Calculated properties

a search for surface states (r2SCAN+rVV10) predicts that MgCuAgSiTe3Se [Pc] has a theoretical part of the gap that surface states fill of 0.15 eV, a theoretical reach of filled surface states into the gap of 0.14 eV and a theoretical reach of empty surface states into the gap of 0.01 eV.
a search for surface states (r2SCAN+rVV10) predicts that AlBeZnAgTe4 [I-4] (remark: may differ on a face or cut of like energy) has a theoretical part of the gap that surface states fill of 0.21 eV, a theoretical reach of filled surface states into the gap of 0.05 eV and a theoretical reach of empty surface states into the gap of 0.16 eV.
a search for surface states (r2SCAN+rVV10) gives MgZnBe2Te4 [I-4] a theoretical part of the gap that surface states fill of 0.14 eV, a theoretical reach of filled surface states into the gap of 0.00 eV and a theoretical reach of empty surface states into the gap of 0.14 eV.
a search for surface states (r2SCAN) gives CdSiAs2 [Pna21] (remark: may differ on a face or cut of like energy) a theoretical part of the gap that surface states fill of 0.09 eV, a theoretical reach of filled surface states into the gap of 0.00 eV and a theoretical reach of empty surface states into the gap of 0.09 eV.
a search for surface states (r2SCAN+rVV10) gives SnAg2Cl4 [Fmm2] (remark: may differ on a face or cut of like energy) a theoretical part of the gap that surface states fill of 0.01 eV, a theoretical reach of filled surface states into the gap of 0.01 eV and a theoretical reach of empty surface states into the gap of 0.00 eV.
a search for surface states (r2SCAN) predicts that SiTe3O8 [Ia-3] (remark: a learned potential puts a cut that couldn't be used 0.29 J/m² lower) has a theoretical part of the gap that surface states fill of 2.18 eV, a theoretical reach of filled surface states into the gap of 1.32 eV and a theoretical reach of empty surface states into the gap of 0.86 eV.
a search for surface states (r2SCAN+rVV10) gives Be2TeSe [I-42d] (remark: may differ on a face or cut of like energy) a theoretical part of the gap that surface states fill of 0.26 eV, a theoretical reach of filled surface states into the gap of 0.00 eV and a theoretical reach of empty surface states into the gap of 0.26 eV.
a search for surface states (r2SCAN) predicts that Ca4CdO5 [I4/m] (remark: may differ on a face or cut of like energy) has a theoretical part of the gap that surface states fill of 0.24 eV, a theoretical reach of filled surface states into the gap of 0.01 eV and a theoretical reach of empty surface states into the gap of 0.22 eV.
a search for surface states (r2SCAN) gives Al4As3P [I-42m] (remark: may differ on a face or cut of like energy) a theoretical part of the gap that surface states fill of 0.35 eV, a theoretical reach of filled surface states into the gap of 0.01 eV and a theoretical reach of empty surface states into the gap of 0.34 eV.
a search for surface states (r2SCAN) predicts that Ga4RaO7 [P63/m] (remark: may differ on a face or cut of like energy) has a theoretical part of the gap that surface states fill of 0.51 eV, a theoretical reach of filled surface states into the gap of 0.39 eV and a theoretical reach of empty surface states into the gap of 0.13 eV.
a search for surface states (r2SCAN) predicts that Al2In3P5 [Imm2] (remark: may differ on a face or cut of like energy) has a theoretical part of the gap that surface states fill of 0.28 eV, a theoretical reach of filled surface states into the gap of 0.00 eV and a theoretical reach of empty surface states into the gap of 0.28 eV.
a search for surface states (r2SCAN) gives Ag2BaGeS4 [I-42m] (remark: may differ on a face or cut of like energy) a theoretical part of the gap that surface states fill of 0.00 eV, a theoretical reach of filled surface states into the gap of 0.00 eV and a theoretical reach of empty surface states into the gap of 0.00 eV.
a search for surface states (r2SCAN+rVV10) gives Be3MgSe4 [Amm2] (face: (1 0 0)) a theoretical part of the gap that surface states fill of 0.13 eV, a theoretical reach of filled surface states into the gap of 0.00 eV and a theoretical reach of empty surface states into the gap of 0.13 eV.
a search for surface states (r2SCAN) gives Ca7MgCd2O10 [Cm] (remark: may differ on a face or cut of like energy) a theoretical part of the gap that surface states fill of 0.23 eV, a theoretical reach of filled surface states into the gap of 0.00 eV and a theoretical reach of empty surface states into the gap of 0.23 eV.
a search for surface states (r2SCAN) predicts that Al2Ge3O9 [P321] (remark: may differ on a face or cut of like energy) has a theoretical part of the gap that surface states fill of 2.18 eV, a theoretical reach of filled surface states into the gap of 2.18 eV and a theoretical reach of empty surface states into the gap of 0.00 eV.
a search for surface states (r2SCAN+rVV10) predicts that HgCdAl4Te8 [C2] (face: (2 0 -1)) has a theoretical part of the gap that surface states fill of 0.02 eV, a theoretical reach of filled surface states into the gap of 0.02 eV and a theoretical reach of empty surface states into the gap of 0.00 eV.
a search for surface states (r2SCAN) predicts that ZnBe2N2 [P-3m1] has a theoretical part of the gap that surface states fill of 1.06 eV, a theoretical reach of filled surface states into the gap of 0.00 eV and a theoretical reach of empty surface states into the gap of 1.06 eV.
a search for surface states (r2SCAN+rVV10) predicts that AlBe2AgTe4 [Pmn21] has a theoretical part of the gap that surface states fill of 0.00 eV, a theoretical reach of filled surface states into the gap of 0.00 eV and a theoretical reach of empty surface states into the gap of 0.00 eV.
a search for surface states (r2SCAN) predicts that zinc diphosphide [Pna21] has a theoretical part of the gap that surface states fill of 0.00 eV, a theoretical reach of filled surface states into the gap of 0.00 eV and a theoretical reach of empty surface states into the gap of 0.00 eV.
a search for surface states (r2SCAN) gives Mg6As3P [Ia-3] a theoretical part of the gap that surface states fill of 0.07 eV, a theoretical reach of filled surface states into the gap of 0.07 eV and a theoretical reach of empty surface states into the gap of 0.00 eV.
a search for surface states (r2SCAN) predicts that SrSi4O9 [C2] has a theoretical part of the gap that surface states fill of 0.26 eV, a theoretical reach of filled surface states into the gap of 0.19 eV and a theoretical reach of empty surface states into the gap of 0.07 eV.
a search for surface states (r2SCAN) predicts that ZrTe3O8 [Ia-3] (face: (1 0 0), atoms: as cut) has a theoretical part of the gap that surface states fill of 2.33 eV, a theoretical reach of filled surface states into the gap of 1.32 eV and a theoretical reach of empty surface states into the gap of 1.01 eV.
a search for surface states (r2SCAN+rVV10) predicts that BeCdTe2 [Pna21] (remark: may differ on a face or cut of like energy) has a theoretical part of the gap that surface states fill of 0.00 eV, a theoretical reach of filled surface states into the gap of 0.00 eV and a theoretical reach of empty surface states into the gap of 0.00 eV.
a search for surface states (r2SCAN) gives Al4InZnAs5Te [Pmc21] a theoretical part of the gap that surface states fill of 0.02 eV, a theoretical reach of filled surface states into the gap of 0.00 eV and a theoretical reach of empty surface states into the gap of 0.02 eV.
a search for surface states (r2SCAN) gives Cu3Al3Si5P8Se4 [I-4] a theoretical part of the gap that surface states fill of 0.00 eV, a theoretical reach of filled surface states into the gap of 0.00 eV and a theoretical reach of empty surface states into the gap of 0.00 eV.
a search for surface states (r2SCAN) gives Mg5Zn2O7 [Pmmn] (remark: may differ on a face or cut of like energy) a theoretical part of the gap that surface states fill of 0.22 eV, a theoretical reach of filled surface states into the gap of 0.00 eV and a theoretical reach of empty surface states into the gap of 0.22 eV.
a search for surface states (r2SCAN+rVV10) gives AlMg2AgTe4 [I-42m] (face: (1 1 0)) a theoretical part of the gap that surface states fill of 0.15 eV, a theoretical reach of filled surface states into the gap of 0.00 eV and a theoretical reach of empty surface states into the gap of 0.15 eV.
a search for surface states (r2SCAN+rVV10) predicts that copper aluminium ditelluride [Pna21] (remark: may differ on a face or cut of like energy) has a theoretical part of the gap that surface states fill of 0.39 eV, a theoretical reach of filled surface states into the gap of 0.00 eV and a theoretical reach of empty surface states into the gap of 0.39 eV.
a search for surface states (r2SCAN) gives Mg3Be6Ga8Al2N16 [P-3m1] a theoretical part of the gap that surface states fill of 0.32 eV, a theoretical reach of filled surface states into the gap of 0.00 eV and a theoretical reach of empty surface states into the gap of 0.32 eV.